Computed values

Within SCAN, the (111) face of bcc Mo (7.2-Å-thick slab) is found to have a density of states within about 0.2 eV of the Fermi energy of 0.904 states/eV per atom.
A (11-20)-oriented slab of CMo (~7 Å thick, outermost C replaced by Si) was studied in DFT (PBE), where its density of states within about 0.2 eV of the Fermi energy equals 0.608 states/eV per atom.
The (11-20) face of Co3Ni2Ru [P3m1] (5.1-Å-thick slab) was studied in DFT (PBEsol), where its density of states within about 0.2 eV of the Fermi energy equals 1.461 states/eV per atom, its degree of spin polarisation around E_F equals -56.90 % and its largest on-site spin moment equals 1.917 μB.
Within DFT (PBEsol), hexagonal close-packed Tc is found to have a density of states within about 0.2 eV of the Fermi energy of 1.007 states/eV per atom and a mean Fermi speed of 5.340 10⁵ m/s.
Within DFT (PBE), NiPdSi2 [Pmn21] is found to have a density of states within about 0.2 eV of the Fermi energy of 0.291 states/eV per atom.
A (110)-oriented slab of Al2CoNi (~8 Å thick, outermost Al replaced by In) was studied in BLYP, where its density of states within about 0.2 eV of the Fermi energy equals 0.588 states/eV per atom.
Within DFT (PBE), the (010) surface of TaTiSi2 [Cmmm] (11.1 Å film) is found to have a density of states within about 0.2 eV of the Fermi energy of 0.581 states/eV per atom.
Within WC, the (110) face of MoTi [Pm-3m] (4.4-Å-thick slab) is found to have a density of states within about 0.2 eV of the Fermi energy of 1.555 states/eV per atom.
Within revPBE, the (11-20) face of Ge4LaSr [P6/mmm] (6.6-Å-thick slab) is found to have a density of states within about 0.2 eV of the Fermi energy of 0.472 states/eV per atom.
Within DFT (PBE), a (11-20)-oriented slab of B2Zr (~9 Å thick, outermost Zr replaced by Ti) is found to have a density of states within about 0.2 eV of the Fermi energy of 0.470 states/eV per atom.
Within WC, the (001) face of C54 Si2Ti [Fddd] (10.7-Å-thick slab) is found to have a density of states within about 0.2 eV of the Fermi energy of 0.606 states/eV per atom.
SnGe [P-3m1] was studied in DFT (PBEsol), where its density of states within about 0.2 eV of the Fermi energy equals 0.239 states/eV per atom.
The (010) face of SiTi [Cmmm] (6.3-Å-thick slab) was studied in PW91, where its density of states within about 0.2 eV of the Fermi energy equals 0.752 states/eV per atom.
Within DFT (PBE), orthorhombic Ag3Sn is found to have a density of states within about 0.2 eV of the Fermi energy of 0.260 states/eV per atom.
The (110) face of CdLi3 [Fm-3m] (13.9-Å-thick slab) was studied in DFT-LDA, where its density of states within about 0.2 eV of the Fermi energy equals 0.468 states/eV per atom.
Within DFT (PBE), the (11-20) face of GePbSn2 [P3m1] (6.9-Å-thick slab) is found to have a density of states within about 0.2 eV of the Fermi energy of 0.351 states/eV per atom.